wurtzite MgTe in P6<sub>3</sub>mc, No. 186 by DD-RSH-CAM with spin-orbit coupling -> theoretical energy gap 3.72 eV [measured: band gap 3.49 eV (β, wurtzite, direct)]
MgZnSb in Pnma by PBE -> atomic volume 22.7 Å³/atom
Fe-Co-Zn compound FeCo<sub>2</sub>Zn in Fm-3m, No. 225 by r²SCAN -> net magnetization 1.39 μB per atom
Lu<sub>4</sub>Ir<sub>3</sub>Sb<sub>3</sub> (lutetium iridium antimonide) in I-43d, No. 220 by a learned potential, on a structure that the potential relaxed and DFT didn't -> V<sub>MLIP</sub> (MLIP-relaxed geometry, not DFT-relaxed) 21.53 Å³/atom, E<sub>f</sub> (MLIP energy and geometry, not DFT-relaxed) -0.745 eV/atom, MLIP energy above competing phases (MLIP-relaxed structure, no DFT relaxation) 276 meV atom⁻¹
B2 KCl by r²SCAN -> r2SCAN-calculated ε<sub>inf</sub> 2.53 [measured: KCl (Fm-3m): electronic permittivity 2.16]
SrLaTcN<sub>4</sub> (strontium lanthanum technetium nitride) in P2<sub>1</sub>, No. 4 by r2SCAN+rVV10 -> atomic volume 17.1 Å³/atom
LuCu<sub>5</sub>S<sub>4</sub> (lutetium copper sulfide) in Pmc2<sub>1</sub>, No. 26 by r²SCAN -> atomic volume 16.2 Å³/atom
Mn<sub>2</sub>TlAs<sub>2</sub> (manganese thallium arsenide) in I4/mmm, No. 139 by r²SCAN -> largest local moment 3.80 Bohr magnetons, magnetization 0.00 T, magnitude of the spin polarization at the Fermi level 0.0 %, energy of the lowest non-ferromagnetic order relative to the ferromagnetic state -211.1 meV per magnetic atom